HSE06 gives a neutral Mo vacancy (site 2 of 2) in ZnMoO4 (C2/m) (24-atom cell) an avg. 1NN radial relaxation around the defect (+ outward, − inward) of -0.725 Å and a greatest distance moved by any host atom of 1.988 Å. r2SCAN gives a neutral O monovacancy (V_O) in CaCu₃O₁₂Sn₄ (#204) (40-atom cell) an avg. 1NN radial relaxation around the defect (+ outward, − inward) of -0.089 Å and a greatest distance moved by any host atom of 0.221 Å. r2SCAN gives a neutral Pd antisite on the vanadium site (Pd_V) in CuPdV₂ (#123) (32-atom cell) an avg. 1NN radial relaxation around the defect (+ outward, − inward) of 0.029 Å and a greatest distance moved by any host atom of 0.073 Å. r2SCAN gives a neutral Ni antisite on the As site (Ni_As) in As₂Ca₆Ni (#189) (27-atom cell) an avg. 1NN radial relaxation around the defect (+ outward, − inward) of -0.012 Å and a greatest distance moved by any host atom of 0.039 Å. r2SCAN gives a neutral Se-on-S antisite in Sr3SSe2 (Immm) (30-atom cell) an avg. 1NN radial relaxation around the defect (+ outward, − inward) of 0.050 Å and a greatest distance moved by any host atom of 0.051 Å. r2SCAN predicts that a neutral O monovacancy (V_O) in BaIrO₆Sc (#149) (27-atom cell) has an avg. 1NN radial relaxation around the defect (+ outward, − inward) of 0.329 Å and a greatest distance moved by any host atom of 0.530 Å. r2SCAN predicts that a neutral Ti antisite on the Au site (Ti_Au) in Al₂AuTi₃ (#123) (24-atom cell) has an avg. 1NN radial relaxation around the defect (+ outward, − inward) of -0.011 Å and a greatest distance moved by any host atom of 0.023 Å. r2SCAN predicts that a neutral Ca antisite on the Al site (Ca_Al) (next to 2 Al and 4 Ir) in Al₃Ca₂Ir₂ (#12) (28-atom cell) has an avg. 1NN radial relaxation around the defect (+ outward, − inward) of 0.155 Å and a greatest distance moved by any host atom of 0.213 Å. r2SCAN gives a neutral Zr monovacancy (V_Zr) (next to 8 Au and 4 Zr) in Au₂InZr₃ (#123) (24-atom cell) an avg. 1NN radial relaxation around the defect (+ outward, − inward) of -0.054 Å and a greatest distance moved by any host atom of 0.085 Å. r2SCAN+D3(BJ) gives a neutral S monovacancy (v_S) (site 6 of 8) in ordered VW₀.₅Mo₀.₅S₄ (#156) (36-atom cell) an avg. 1NN radial relaxation around the defect (+ outward, − inward) of -0.036 Å and a greatest distance moved by any host atom of 0.036 Å. r2SCAN predicts that a neutral Mg monovacancy (V_Mg) (6-fold site) in ordered MgSi₀.₅Ge₀.₅O₃ (#1) (30-atom cell) has an avg. 1NN radial relaxation around the defect (+ outward, − inward) of 0.185 Å and a greatest distance moved by any host atom of 1.450 Å. r2SCAN gives a neutral Al monovacancy (V_Al) in ordered Mg₃Ga₀.₅Al₀.₅ (#123) (64-atom cell) an avg. 1NN radial relaxation around the defect (+ outward, − inward) of 0.051 Å and a greatest distance moved by any host atom of 0.067 Å. r2SCAN gives a neutral K monovacancy (V_K) (4-fold site) in C₄K₃N₄O₂Tc (#2) (28-atom cell) an avg. 1NN radial relaxation around the defect (+ outward, − inward) of 0.236 Å and a greatest distance moved by any host atom of 0.363 Å. r2SCAN gives a neutral Cd vacancy (site 2 of 4) in Cd4Zn2S5Te (Cm) (24-atom cell) an avg. 1NN radial relaxation around the defect (+ outward, − inward) of -0.016 Å and a greatest distance moved by any host atom of 0.170 Å. r2SCAN predicts that a neutral Ru antisite on the Ge site (Ru_Ge) in Ge₆Ru₇Zr₄ (#229) (34-atom cell) has an avg. 1NN radial relaxation around the defect (+ outward, − inward) of -0.030 Å and a greatest distance moved by any host atom of 0.143 Å. r2SCAN gives a neutral Sc monovacancy (V_Sc) in Al₃CoCu₂Sc₂Zr (#38) (36-atom cell) an avg. 1NN radial relaxation around the defect (+ outward, − inward) of -0.009 Å and a greatest distance moved by any host atom of 0.083 Å. r2SCAN predicts that a neutral In antisite on the Sc site (In_Sc) (site 2 of 2) in InN₃Sc₂ (#15) (36-atom cell) has an avg. 1NN radial relaxation around the defect (+ outward, − inward) of 0.045 Å and a greatest distance moved by any host atom of 0.062 Å. r2SCAN gives a neutral P antisite on the Ga site (P_Ga) (next to 4 P) in ordered Ga₀.₇₅Al₀.₂₅P₀.₇₅Sb₀.₂₅ (#160) (32-atom cell) an avg. 1NN radial relaxation around the defect (+ outward, − inward) of -0.035 Å and a greatest distance moved by any host atom of 0.150 Å. r2SCAN gives a neutral Ni-on-Cd antisite in LuNi4Cd (F-43m) (24-atom cell) an avg. 1NN radial relaxation around the defect (+ outward, − inward) of -0.041 Å and a greatest distance moved by any host atom of 0.105 Å. r2SCAN gives a neutral Sn antisite on the Zr site (Sn_Zr) (14-fold site) in Al₂SnZr₅ (#69) (32-atom cell) an avg. 1NN radial relaxation around the defect (+ outward, − inward) of 0.020 Å and a greatest distance moved by any host atom of 0.168 Å. PBEsol predicts that a neutral Te monovacancy (V_Te) (site 1 of 3) in ordered Sn₀.₂Ge₀.₈S₀.₄Te₀.₆ (#8) (30-atom cell) has an avg. 1NN radial relaxation around the defect (+ outward, − inward) of -0.384 Å and a greatest distance moved by any host atom of 0.655 Å. r2SCAN predicts that a neutral Zn monovacancy (V_Zn) (site 2 of 4) in CoIrZn₆ (#25) (32-atom cell) has an avg. 1NN radial relaxation around the defect (+ outward, − inward) of -0.053 Å and a greatest distance moved by any host atom of 0.161 Å. r2SCAN predicts that a neutral In antisite on the Sc site (In_Sc) (site 3 of 3) in Ga₂InN₆Sc₃ (#38) (24-atom cell) has an avg. 1NN radial relaxation around the defect (+ outward, − inward) of 0.037 Å and a greatest distance moved by any host atom of 0.151 Å. r2SCAN predicts that a neutral Zn monovacancy (V_Zn) (site 3 of 4) in Hg₂SeTe₅Zn₄ (#8) (36-atom cell) has an avg. 1NN radial relaxation around the defect (+ outward, − inward) of -0.133 Å and a greatest distance moved by any host atom of 0.172 Å. r2SCAN predicts that a neutral Sn monovacancy (V_Sn) in Pb₃S₄Sn (#166) (32-atom cell) has an avg. 1NN radial relaxation around the defect (+ outward, − inward) of 0.086 Å and a greatest distance moved by any host atom of 0.120 Å. PBEsol gives a neutral Ni vacancy in cubic RbNiF3 (Pm-3m) (30-atom cell) an avg. 1NN radial relaxation around the defect (+ outward, − inward) of 0.234 Å and a greatest distance moved by any host atom of 0.238 Å. r2SCAN gives a neutral V vacancy (8-fold site) in V5P3 (P63/mcm) (32-atom cell) (remark: doubtful: the result may have an error that comes from the set-up or the analysis) an avg. 1NN radial relaxation around the defect (+ outward, − inward) of -0.073 Å. r2SCAN gives a neutral Cd vacancy in CsMg2Cd2As3 (P4mm) (32-atom cell) an avg. 1NN radial relaxation around the defect (+ outward, − inward) of -0.093 Å and a greatest distance moved by any host atom of 0.205 Å. r2SCAN gives a neutral Na vacancy (5-fold site) in Na3Tl2Br5 (C2/m) (30-atom cell) an avg. 1NN radial relaxation around the defect (+ outward, − inward) of 0.136 Å and a greatest distance moved by any host atom of 0.238 Å. r2SCAN gives a neutral Sr monovacancy (V_Sr) in FS₂SnSr (#129) (40-atom cell) an avg. 1NN radial relaxation around the defect (+ outward, − inward) of 0.234 Å and a greatest distance moved by any host atom of 0.253 Å. r2SCAN gives a neutral Se monovacancy (V_Se) (site 1 of 2) in ordered PbS₀.₄Se₀.₆ (#71) (30-atom cell) an avg. 1NN radial relaxation around the defect (+ outward, − inward) of -0.103 Å and a greatest distance moved by any host atom of 0.212 Å. r2SCAN gives a neutral Cr vacancy (site 3 of 3) in KCr5Se8 (C2/m) (28-atom cell) an avg. 1NN radial relaxation around the defect (+ outward, − inward) of 0.078 Å and a greatest distance moved by any host atom of 0.434 Å.